Calculated properties

Calculations on the reaction [C5H14NSi]* + Ru(acac)2(CO)2 → acac* + [C5H14NSi]Ru(acac)(CO)2* (Ru(acac)2(CO)2 = bis(acetylacetonato)dicarbonylruthenium) at a full inhibitor layer of (dimethylamino)trimethylsilane (bound by SiMe3(NMe2) → SiC5H14N* + ½ H2; 1.9 per nm²) on Ru(0001) (clean surface) (slab cell with a surface area of 1.57 nm²) with rev-vdW-DF2//r2SCAN+rVV10 (remark: not checked against measurements; from a constrained structure, not a true saddle) yield a saddle-point energy relative to the isolated reactants of 3.65 eV and an energy barrier with respect to the adsorbed state of 4.48 eV.

Calculations on one added water molecule (whole or as two hydroxyls) in amorphous In-Zn oxide (In:Zn = 1:2) (at a site beside a void where it rests at charge 0 as two hydroxyls, with O bonded to Zn at 1.95 Å, In at 2.19 Å, Zn at 2.29 Å, and O bonded to Zn at 1.96 Å, Zn at 1.98 Å, Zn at 2.46 Å, Fermi level at the conduction band minimum, against water vapour) with DD-PBE0 (remark: a learned potential made the glass; not checked against measurements, and a related check on crystals missed; without dispersion; one site in one model) yield an E^f (q = 0) of -0.77 eV.

Calculations on a single Mo adatom on a pseudomorphic Ag monolayer on Mo(110) with r2SCAN+rVV10 (remark: the clean slab's structure differs between functionals; the added element's arrangement is assumed) yield a shortest distance to an Ag atom at the most stable adsorption site of 2.79 Å, a vertical distance above the outermost atom of the clean surface, at the minimum-energy site of 2.15 Å, a Bader charge q in the most favorable site of 0.39 e and a Hirshfeld spin moment (absolute value) of the adsorbed atom at its global-minimum adsorption site of 4.47 μ_B.

Calculations on an In atom (bonded to 6 O; 3.61 Å from the defect) at an O vacancy holding one H (charge +1; as H on metal; the missing O was bonded to 2 In and 1 Ga; nearest metals Ga at 1.9 Å, In at 2.0 Å, In at 2.4 Å, Ga at 3.3 Å and Zn at 3.4 Å) in amorphous InGaZnO4 (cooled at 3 K/ps) with DFT-r2SCAN (remark: not checked against measurements; a learned potential made the glass; without the cell's charged background, about 0.2 eV higher per unit of positive charge; with the core hole its sign may differ) yield an initial-state In 1s core-level binding energy shift relative to the In average in the defect-free film of -0.04 eV and an initial-state In 1s core-level binding energy shift relative to the same atom in the defect-free structure of 0.08 eV.

Calculations on the reaction [CH3O]* + Ru(PhEt)(Et-chd) → [CH3O]Ru(PhEt)* + Et-chd (Ru(PhEt)(Et-chd) = (1-ethyl-1,4-cyclohexadiene)(ethylbenzene)ruthenium) at a full inhibitor layer of trimethoxy(propyl)silane (bound by Si(nPr)(OMe)3 → SiC5H13O2* + CH3O*; 1.7 per nm²) on bare TiN(100) slab (slab cell with a surface area of 1.78 nm²) with rev-vdW-DF2//r2SCAN+rVV10 (remark: not checked against measurements; a spectator ligand has slipped on or left its metal; from a constrained structure, not a true saddle; its electronic state is in doubt) yield an energy barrier with respect to the adsorbed state of 2.57 eV.

With rev-vdW-DF2, we obtain for the band of the antisymmetric C-H stretch of CH3 bonded to N (the higher in wavenumber of 2 such; 6 modes per cell) at the reacting site after the step O-H* + SiMe2(NMe2)2 → O-SiMe(NMe2)2* + CH4 on α-cristobalite SiO₂(101) slab bearing 4.9 single silanols (≡Si-OH) per square nanometer of surface (A_cell = 1.6 nm²) (remark: the product may have lower forms) an average bond length for the stretching mode of 1.102 Å.

Calculations on interstitial Cu in monoclinic HfO2 (P21/c) (net spin 1 μB at charge 0 and 0 μB at charge -1) with DFT-r2SCAN (remark: one charge is never the lowest (negative U); such barriers missed their lab check, and real ones can be far lower) yield a classical electron-capture energy barrier from the crossing of the configuration-coordinate curves, initial charge 0 of 0.01 eV and a Marcus barrier for conduction-band electron capture by the 0 charge state of 0.01 eV.

Calculations on a surface O atom (bonded to 2 H and 2 Al; donating an H bond to Br, donating 2 H bonds to O; level with the adsorbate-free surface's top heavy atom) beside reacted HBr (split into Br (with no bond to the surface) and H (on O)) on hydroxylated α-Al2O3(0001), with 15.3 bridging OH per nm² (coverage 0.73 per nm²) with r2SCAN on r2SCAN+rVV10 geometries (remark: other products may be lower) yield a ground-state Bader charge of O of -1.48 e and a final-state partial charge on O from Bader analysis, including the charge of the core hole of -0.94 e.

With harmonic transition-state theory on rev-vdW-DF2, we obtain for the dissociation of adsorbed HF into adsorbed F and H on Si-terminated hexagonal MoSi₂(10-11) (remark: this method missed its lab check on barriers) a log10 k_f(200 °C) in s⁻¹ of 8.7, a log10 k_f(300 °C) in s⁻¹ of 9.1, a log10 k_f(400 °C) in s⁻¹ of 9.4, a log10 of the reverse rate coefficient in s⁻¹ per surface site at 300 °C, for unit coverages of the reacting species of -2.2 and a log10 of the reaction probability per gas-surface collision at 300 °C of -2.8.

Calculations on the Zn–C complex (Zn_{Si}–Cᵢ) in Si (charge -1, spin 1/2, about C2v symmetry, nucleus: Si with 4 Si at 2.33 to 2.36 Å, 3.19 Å from the atom with the most spin, mean of 4 alike) with DFT-HSE06 (remark: a lower, rearranged state exists) yield a site spin magnetisation (Voronoi-cell integration) of 0.030 electrons, a net s-electron spin within the atom's projector augmented-wave sphere of 0.004 electrons, a net p-electron spin within the atom's projector augmented-wave sphere of 0.009 electrons and a d-projected spin magnetization within the atom's PAW sphere of 0.001 electrons.

Calculations on an O atom (bonded to 1 In, 1 Ga and 1 Zn; 3.66 Å from the defect) at interstitial H (charge +1; as a hydroxyl; nearest metals Zn at 2.4 Å, Ga at 2.4 Å, In at 2.4 Å, Ga at 2.8 Å and In at 2.8 Å) in amorphous indium gallium zinc oxide with an atomic ratio of In:Ga:Zn = 1:2:1 with DFT-r2SCAN (remark: such values missed their lab check; a learned potential made the glass) yield an oxygen-17 quadrupolar coupling C_Q of 3.91 MHz and an electric-field-gradient (EFG) asymmetry η of 0.34.

With PBE0-D3(BJ)//ωB97X-D3(BJ), we obtain for electron-impact ionization of [TaCl₅]2(g) with fragmentation (ion: TaCl₅⁺, neutral: TaCl₅, outgoing electrons: 2) (remark: not checked against measurements) a thermodynamic energy threshold E_thr at 0 K of 10.83 eV.

With rev-vdW-DF2, we obtain for the Se interstitial defect inside an unsupported 2H-WSe₂ monolayer with 4% in-plane biaxial tensile strain (remark: the same atoms are lower as another defect; not checked against measurements) a binding energy of the free neutral atom to the sheet (positive if bound) of -1.16 eV.

Calculations on the reaction Ti(CH3CH(CH2)CH3)Br3* + H* → TiBr3* + CH3CH(CH3)CH3* on Al-terminated γ-TiAl(110) with harmonic transition-state theory on r2SCAN+rVV10//rev-vdW-DF2 (remark: the same calculation in rev-vdW-DF2 missed its lab check on barriers; a much lower path may exist; the slab's lower magnetic state isn't used) yield a log10 of the forward reaction rate per site in s⁻¹ at unit coverages and 200 °C of -0.8, a log10 of the forward reaction rate per site in s⁻¹ at unit coverages and 300 °C of 1.8 and a log10 of the forward reaction rate per site in s⁻¹ at unit coverages and 400 °C of 3.5.

With rev-vdW-DF2, we obtain for RuH(PF3)2 adsorbed on Al-terminated RuAl(100) (remark: this method missed its lab check) a formation energy (reference phases: Ru(s), HF(g), PH₃(g), H₂(g)) of -6.00 eV.

Calculations on W in place of one Ti atom 4.6 Å below the Si/Ti-terminated C54-TiSi2(131) surface (axes a < b < c) with rev-vdW-DF2 yield a height of W relative to the top atomic plane of the clean surface of -4.60 Å, a deviation of the tungsten atom from the regular lattice position of 0.01 Å, a distance from the tungsten atom to its nearest silicon neighbor of 2.55 Å, a Bader charge of the tungsten atom of 0.08 e and a maximum displacement of the host atoms of 0.05 Å.

Calculations on *CH₂CHCO → *CH₂CCO + *H over Rh(111) with RPBE//rev-vdW-DF2 (remark: not checked against measurements) yield an energy of reaction with all species adsorbed separately of 0.10 eV.

Calculations on the gas-phase dissociation AlH2(vinyl) → AlH2 + C2H3 with PBE0-D3(BJ)//ωB97X-D3(BJ) (remark: not checked against measurements) yield a bond dissociation energy (BDE) at 0 K of 3.72 eV.

Calculations on trihydrido(trimethylamine)aluminium adsorbed on a-Si₃N₄ slab terminated by NH₂ (4.3 nm⁻²) and NH (4.3 nm⁻²) (1.16 nm² slab cell, gas phase at 10 Pa) with transition-state theory on optB88-vdW//r2SCAN+rVV10 (remark: not checked against measurements; one patch of a glass that a learned potential made; the slab has a lower form) yield a log10 of the equilibrium fractional coverage by the intact molecule at 250 °C, ignoring reactions of -3.2.

With r2SCAN with semicore states, we obtain for an In atom (bonded to 6 O at 2.12 to 2.31 Å) in amorphous In-Ga-Zn oxide (In:Ga:Zn = 4:1:1) (defect-free, quenched sample 2) (remark: such values missed their lab check, which had only other elements; a learned potential made the glass) a ¹¹⁵In NMR quadrupolar coupling parameter C_Q of -205 MHz.

With ωB97M-V//ωB97X-D3(BJ), we obtain for the removal of CO from gaseous W(CO)(NH₃) to leave W(NH₃) (remark: not checked against measurements) a bond dissociation energy (BDE) at 0 K of 1.44 eV.

With r2SCAN+rVV10, we obtain for perovskite NaTaO3 ((001) film at 0% biaxial strain, space group Pnma) (remark: not checked against measurements) a strain-induced energy change ΔE from the zero-stress state of -0.2 meV per formula unit and an average in-plane stress (tensile positive) of -0.1 GPa.

With r2SCAN+rVV10, we obtain for antipolar orthorhombic (Pbca) Hf0.5Zr0.5O2 with Ti on 6.25% of the cation sites (clamped to the polar phase's (001) plane at +3% biaxial strain, in its own lowest orientation, one quasi-random Hf15Zr15Ti2O64 cell) an average effective coordination number of Ti of 5.9, a mean interatomic distance from Ti to its bonded neighbors of 2.046 Å, an average effective coordination number of Hf of 6.8, a mean interatomic distance from Hf to its bonded neighbors of 2.154 Å, an average effective coordination number of Zr of 6.8 and a mean interatomic distance from Zr to its bonded neighbors of 2.166 Å.

With RPBE//rev-vdW-DF2, we obtain for the reaction CHCHCHCCCHO* + O* → CCHCHCCCHO* + OH* on Ir(211) (remark: not checked against measurements) an energy of reaction with all species adsorbed separately of 0.35 eV.